First-principles data

With r2SCAN+rVV10, we obtain for a Cl atom (in Cl3HTa; bonded to Ta; Cl-Ta 2.35 Å; one of 2 alike) of the adsorbed product of the step O-TaCl4* + SiH4 → O-TaHCl3* + SiH3Cl (earlier: TaCl5 binds at O-H and loses Cl as HCl) on (101)-oriented α-cristobalite SiO2 with a single-silanol surface concentration of 4.9 × 10¹⁴ cm⁻² (at a coverage of 0.61/nm²) (remark: the product may have lower forms) a height above the topmost non-hydrogen atom of the adsorbate-free surface of 2.6 Å.